{"formula": "amorphous SiO₂ film surface with an areal OH density of 4.1/nm²", "case": "reaction [C4H10O3P]* + Ru(dmbd)(CO)3 → [C4H10O3P]Ru(dmbd)(CO)2* + CO (Ru(dmbd)(CO)3 = tricarbonyl(2,3-dimethylbutadiene)ruthenium) at a full inhibitor layer of butylphosphonic acid (bound by BuPO3H2 + OH* → PC4H10O3* + H2O; 3.4 per nm²), less one molecule per cell,, lateral cell area 1.45 nm², under 10 Pa of gas", "xc": "transition-state theory on rev-vdW-DF2//r2SCAN+rVV10", "remark": "not checked against measurements; a higher saddle may lie on the way; an unconfirmed saddle; one patch of a glass that a learned potential made; the reference layer relaxed to a lower form; the slab has a lower form; with estimated vibrations", "Arrhenius activation energy of the reaction from the adsorbed state (250 °C) [eV]": 1.72, "log10 of the rate constant of the reaction from the adsorbed state in s⁻¹ (250 °C)": -2.9, "log10 of the reverse rate constant in s⁻¹ (250 °C)": 10.8, "log10 of the reaction probability per collision (250 °C)": -15.5}
{"formula": "half-OH, half-H terminated Si(100)-(2×1) surface (one of each per dimer, every OH on the same side of the row) with Cl in place of 0.8 OH per nm²", "case": "1.18 nm^2 surface supercell", "xc": "r2SCAN+rVV10", "number of broken back bonds in the cell": 0.0}
{"formula": "monoclinic HfO₂(1̄11) hydroxylated to 2.3 bridged and 2.3 terminal OH groups/nm²", "case": "surface O atom (bonded to H and Hf, and to Ru of the adsorbate; 0.1 Å above the adsorbate-free surface's top heavy atom) beside the adsorbed product of the step O-H* + Ru(EtCp)(dmpd) → O-Ru(EtCp)* + Hdmpd (dmpd = 2,4-dimethylpentadienyl), adsorbate coverage of 0.76 per nm²", "xc": "r2SCAN on r2SCAN+rVV10 geometries", "remark": "the product may have lower forms", "Bader charge of O (ground state) [e]": -1.22, "Bader charge of O (with the core hole, counting its charge) [e]": -0.89}
{"formula": "clean (110) facet of Mo", "case": "bis(tert-butylimido)bis(dimethylamido)molybdenum adsorbed on a full inhibitor layer of acetic acid (bound by AcOH → C2H3O* + O* + ½ H2; 3.9 per nm²), simulation cell cross-section 1.54 nm²", "xc": "rev-vdW-DF2//r2SCAN+rVV10", "remark": "not checked against measurements", "molecular adsorption energy (negative if bound) [eV]": -0.83}
{"formula": "beta-trisilicon tetranitride", "sg": "P6₃/m", "case": "substitutional Ga on the Si site, charge 0, spin 1/2, about Cs symmetry, nucleus: Ga with 4 N at 1.85 to 1.95 Å, part of the defect, 1.95 Å from the atom with the most spin", "xc": "HSE", "remark": "the isotropic part lacks core polarization", "principal ⁶⁹Ga hyperfine value (smallest in size) [MHz]": -55.1, "principal ⁶⁹Ga hyperfine value (middle in size) [MHz]": -57.4, "principal ⁶⁹Ga hyperfine value (largest in size) [MHz]": -61.8}
{"formula": "bare Mo(110) versus amorphous InGaZnO4 with 6.9 OH per nm²", "case": "initial uptake of MoO2Cl2 after the inhibitor aniline (100 Pa; a layer with a one-molecule gap in each cell wherever it stays), precursor at 10 Pa", "xc": "transition-state theory on optB88-vdW//r2SCAN+rVV10 (no better than guessing on published processes)", "remark": "r2SCAN+rVV10 missed its lab check on sticking probabilities; first steps on ideal surfaces, not a film's selectivity; one patch of a glass that a learned potential made; the limits are for a further step that takes 1 s or no time; the slab has a lower form; this approach missed its lab check on selectivity; uptake on Mo(110) may be too high", "lower limit of log10 of the uptake rate on Mo(110) over that on InGaZnO4 (250 °C)": 3.7, "upper limit of log10 of the uptake rate on Mo(110) over that on InGaZnO4 (250 °C)": 12.4}
{"formula": "clean CoSi₂(111) surface with Si–Co–Si trilayer termination", "case": "W atom (in Cl2W; bonded to 2 Cl, and to 4 Si and 3 Co of the surface) of reacted WCl5 (split into Cl2W (on Co and Si), 2 × Cl (on Si) and Cl (on Co and Si)), adsorbate coverage of 0.91 per nm²", "xc": "r2SCAN+rVV10", "remark": "other products may be lower", "shortest bond length W-Cl [Å]": 2.28, "longest bond length W-Cl [Å]": 2.61, "shortest bond length W-Si (to the surface) [Å]": 2.41, "longest bond length W-Si (to the surface) [Å]": 2.59, "shortest bond length W-Co (to the surface) [Å]": 2.59, "longest bond length W-Co (to the surface) [Å]": 2.73}
{"formula": "SiI3N(CH3)2 adsorbed on Si-terminated Mo3Si(110)", "xc": "detailed balance with unit sticking on rev-vdW-DF2", "remark": "this method missed its lab check on binding energies; an adsorbate has partly split", "log10 of the desorption rate constant in s⁻¹ (200 °C)": 3.4, "log10 of the desorption rate constant in s⁻¹ (300 °C)": 6.1, "log10 of the desorption rate constant in s⁻¹ (400 °C)": 8.0}